Calculated properties

r2SCAN gives sulfur substituting for phosphorus in tetragonal SrRh2P2 [No. 139] (site fraction 1/10) an electronic DOS in a window of about ±0.4 eV centered on the Fermi energy of 0.443 states/eV per atom.